Computed values

Formula & Space group & System & Theory & Remark & Result \\
\hline
GaMgSc & P6_3/mmc & neutral Ga_Sc, supercell size: 36 atoms & HSE12s & - & DOS within ~0.4 eV of E_F 0.308 states/eV per atom \\
Hf3Zr3GeSi2 & P-62m & - & MN15-L & - & DOS within ~0.4 eV of E_F 0.621 states/eV per atom \\
CaHgSn & - & (10-10) film, about 8 Å thick, with Au for the outermost Hg & HISS+SOC & - & DOS within ~0.2 eV of E_F 0.306 states/eV per atom \\
AgAlSe4Zn2(100) surface & I-42m & film thickness 14.4 Å & HISS & - & E_vac − E_VBM 6.70 eV \\
C4HfTa3 & Cmmm & - & r2SCAN & - & DOS within ~0.4 eV of E_F 0.276 states/eV per atom \\
GaInSSe & Cm & - & rev-vdW-DF2 & - & hole effective mass (harmonic mean over directions) 0.313 m_e \\
Ag2Sn2SiGeSe8 & C2 & - & PBEsol & - & crystal density 5.009 g/cm³; mean nearest-neighbour distance 2.424 angstrom; lattice parameter a 8.630 angstrom; unit-cell parameter b 10.58 angstrom; unit cell dimension c 8.611 angstrom; interaxial angle β in the conventional cell 90.06 ° \\
CeGaO3 (cerium gallate) & Pnma & (100) slab, film thickness 8.2 Å & PBEsol & - & magnetic moment per atom 0.17 μ_B/atom \\
S10Ti2Zr3 & C2/m & 2D sheet, 2 layers thick & HSE06+D3(BJ) & - & EA 5.42 eV \\
CuGa4Pd3Y2 & P-4m2 & neutral Y_Pd (4-fold site), 30-atom supercell, referenced to the pure elements & r2SCAN & - & formation energy 1.70 eV \\
FeAs & - & (001) film, about 9 Å thick, with Sb for the outermost As & HSE06 & - & computed VBM–CBM gap 0.00 eV \\
AgSbSe3(100) surface & C2/m & film thickness 6.8 Å & PBEsol & - & computed VBM–CBM gap 0.00 eV \\
Mn5NbV4 & P4/mmm & - & r2SCAN+rVV10 & doubtful: it includes the strain energy of another functional's geometry & enthalpy of formation -0.13 eV/atom \\
AuSr2 & I4/mcm & neutral Va_Au, in the gold-rich limit, using a cell of 24 atoms & PBEsol & - & formation energy 1.62 eV \\
ClIPb & P3m1 & 2D sheet, 3 layers thick & vdW-DF-cx & doubtful & EA 3.54 eV \\
Ru3PtGa4 & R-3m & (10-10) surface, 4.9 Å film & r2SCAN & - & vacuum work function 4.78 eV \\
AlPt6Zn8(10-11) surface & R-3 & film thickness 11.7 Å & r2SCAN & - & DOS within ~0.2 eV of E_F 0.341 states/eV per atom \\
Al8CuRh2 & C2/m & neutral Cu_Rh, supercell size: 33 atoms & HSE06 & - & DOS within ~0.4 eV of E_F 0.221 states/eV per atom \\
MoW4 & I4/m & vanadium incorporated on the molybdenum sublattice, on 1 of 5 sublattice sites & r2SCAN+rVV10 & - & DOS within ~0.4 eV of E_F 0.451 states/eV per atom \\
CoRuSc2 & P4/mmm & Mn_Co, on 1 of 8 sublattice sites & r2SCAN & - & DOS within ~0.4 eV of E_F 0.576 states/eV per atom; spin polarisation of the electronic states near the Fermi level -26.75 %; total spin magnetic moment of the cell 5.867 μB; maximum atom-resolved spin moment 3.725 μB \\
N2Zr3(100) surface & Immm & film thickness 9.8 Å & HISS & - & DOS within ~0.2 eV of E_F 0.441 states/eV per atom \\
AlMg6Zn & P-6m2 & Hg_Al, on 1 of 6 sublattice sites & optPBE-vdW & - & DOS within ~0.4 eV of E_F 0.365 states/eV per atom \\
Pd5Zn & C2/m & - & PBEsol & - & Debye temperature (elastic) 306.1 K \\
MoO10V2W & P-4 & - & BEEF-vdW & doubtful & enthalpy of formation -2.23 eV/atom \\